Calculations on F [P63/m] (at 4 GPa) with rVV10 (remark: doubtful: two programs disagree under rVV10) yield a theoretical band gap E<sub>g</sub> of 2.58 eV.

Calculations on tetragonal ZrTaV₂Ge₂ [P4mm] with LAK yield a ΔE<sub>f</sub> of -0.55 eV per atom.